First-principles data

Task: estimate the SOGGA result for La<sub>2</sub>Ca<sub>3</sub> (R-3m) (under an applied pressure of 8 GPa).
Answer: volume per atom 29 Å3/atom

Q: What does rev-vdW-DF2 give for ZnIr<sub>2</sub>Ge (Fm-3m) (fixed Ni<sub>2</sub>ZnGe cell)?
A: The D(E) averaged from about 0.2 eV below to about 0.2 eV above E<sub>F</sub> is 0.362 states/eV per atom and the average Fermi velocity is 4.011 10⁵ m/s.

Q: What does MS-B86bl give for Pd<sub>5</sub>Co (P-62m) (+0.75% isotropic strain within the (10-10) plane)?
A: The magnetic moment is 0.7 μB per atom.

Task: estimate the DFT-PBEsol result for YCuSnSe2S (Cc) (remark: doubtful).
Answer: mean clamped-ion dielectric constant 11.81 and orientationally averaged refractive index in the long-wavelength limit 3.437